DFT results

| compound | system | functional | remark | result |
|---|---|---|---|---|
| oxygen vacancy (V_O) close to the interface between amorphous ZrO2 and amorphous Al2O3 | 2.0 Å deep in the a-ZrO2 layer measured from interface 1, bonded to 3 Zr | HISS | one site in one model; the glass itself may hold the carrier; not converged with the cell's size; the same calculation in HSE06 missed its lab check | (0/-1) charge transition level above the VBM of amorphous ZrO2 5.27 eV; (-1/-2) charge transition level above the VBM of amorphous ZrO2 5.49 eV |
| oxygen vacancy (V_O) close to the interface between amorphous ZrO2 and amorphous SiO2 | 4.1 Å deep in the a-SiO2 layer measured from interface 2, bonded to 2 Si | TASK | one site in one model; a metastable level in HSE06; not converged with the cell's size; the same calculation in HSE06 missed its lab check | (+2/+1) charge transition level above the VBM of amorphous ZrO2 2.60 eV |